Sr9Ge2S8 (P2)
functional: DFT-HSE06
calculated band gap: 1.68 eV

Al4 Ga1 Pd4 (#166)
functional: DFT-PBEsol
calculated band gap: 0.00 eV

Al3 Hf2 La2 Na1 O12 (#142)
functional: DFT-HSE06
calculated band gap: 5.75 eV

B7 C4 N7 (#9)
functional: DFT-HSE06
calculated band gap: 1.82 eV